We ran r2SCAN+rVV10 on AlHMe2 adsorbed on α-quartz SiO2(0001) with 9.7 geminal silanols per nm² (non-dissociative adsorption, θ = 0.70 nm⁻²) (remark: this method missed its lab check; counts from the monomer, though the vapour can be largely dimers) and found that its ΔE$_{ads}$ (negative means binding) is -1.23 eV.